DD-RSH-CAM run on alpha-AlF₃ (space group R-3c), Ta dopant on an Al site finished: d_min(Ta–F), q = +2 = 1.87 Å, Δr(Ta) from the lattice site, q = +2 = 0.00 Å, d_min(Ta–F), q = +1 = 1.92 Å, Δr(Ta) from the lattice site, q = +1 = 0.01 Å, d_min(Ta–F), q = 0 = 2.01 Å, Δr(Ta) from the lattice site, q = 0 = 0.01 Å
DD-RSH-CAM run on rutile MgF₂, Ta dopant on a Mg site finished: d_min(Ta–F), q = 0 = 2.16 Å, Δr(Ta) from the lattice site, q = 0 = 0.01 Å, d_min(Ta–F), q = -1 = 2.07 Å, Δr(Ta) from the lattice site, q = -1 = 0.21 Å